Simulation summary

When Pb at the Mn position (Pb_{Mn}) in MnTaSe2Te2 (P-6m2) (1/4 substitution) is calculated with DFT (PBE) (remark: not the ground state), the density of states within about 0.4 eV of the Fermi level is 0.601 states/eV per atom, the spin polarisation near the Fermi level is 9.07 % and the largest spin moment on one atom is 3.590 μB.

We ran revPBE on TaNbC2 (P4/mmm) and found that its density of states within about 0.4 eV of the Fermi level is 0.341 states/eV per atom.

When a neutral Zn monovacancy (V_{Zn}) (site 2 of 2) in MnZn3 (P4/mmm) (simulation box of 32 atoms) is calculated with DFT (PBE), the density of states within about 0.4 eV of the Fermi level is 0.491 states/eV per atom, the spin polarisation near the Fermi level is -3.89 %, the net spin moment of the cell is 0.375 μB and the largest spin moment on one atom is 3.056 μB.

We ran DFT (PBE) on HfZr4N5 (C2/m) and found that its density of states within about 0.4 eV of the Fermi level is 0.321 states/eV per atom.

When TaWMoRu (F-43m) is calculated with DFT (PBEsol), the density of states within about 0.4 eV of the Fermi level is 0.756 states/eV per atom.

When Pt2Ge (P31m) is calculated with r2SCAN meta-GGA, the density of states within about 0.4 eV of the Fermi level is 0.208 states/eV per atom.

We ran DFT (PBE) on substitutional Nb (Nb_{W}) in wolfram (W) (12.5% Nb doping) (remark: doubtful: the k-mesh, or the interpolation on it, may be too coarse) and found that its density of states within about 0.4 eV of the Fermi level is 0.437 states/eV per atom.

When a 2D sheet of MoNbS4 is calculated with DFT-LDA (remark: doubtful), the density of states within about 0.4 eV of the Fermi level is 0.461 states/eV per atom.

We ran DFT-LDA on Cd at the Ga position (Cd_{Ga}) (next to 1 P and 3 Sb) in Ga2PSb (R3m) (12.5% Cd doping) and found that its density of states within about 0.4 eV of the Fermi level is 0.150 states/eV per atom.

We ran r2SCAN meta-GGA on Pt3GeSi (Cmcm) and found that its density of states within about 0.4 eV of the Fermi level is 0.306 states/eV per atom.

When a neutral F interstitial defect (F_{i}) in iron(III) tellurate (Fe2TeO6) (P4_2/mnm) (simulation box of 36 atoms) is calculated with r2SCAN meta-GGA (remark: not the ground state), the density of states within about 0.4 eV of the Fermi level is 0.136 states/eV per atom, the spin polarisation near the Fermi level is -71.12 %, the net spin moment of the cell is 33 μB and the largest spin moment on one atom is 3.942 μB.

When La substituting for Sr (4-fold site) in Sr5Si2Se (P4/mmm) (5% La) is calculated with WC, the density of states within about 0.4 eV of the Fermi level is 0.635 states/eV per atom.

We ran AM05 on Fe7CoNi6 (P4/mmm) and found that its density of states within about 0.4 eV of the Fermi level is 0.978 states/eV per atom, its spin polarisation near the Fermi level is -17.35 % and its largest spin moment on one atom is 2.532 μB.

We ran r2SCAN meta-GGA on a neutral W vacancy in WTaO4 (P-421m) (24-atom cell) and found that its density of states within about 0.4 eV of the Fermi level is 0.290 states/eV per atom.

When Fe at the Co position (Fe_{Co}) in Co2NiSi6 (P-3m1) (25% Fe doping) is calculated with rSCAN, the density of states within about 0.4 eV of the Fermi level is 0.310 states/eV per atom.

When Al at the Ge position (Al_{Ge}) in TiTaSiGe (Pmm2) (25% Al doping) is calculated with r2SCAN meta-GGA, the density of states within about 0.4 eV of the Fermi level is 0.450 states/eV per atom.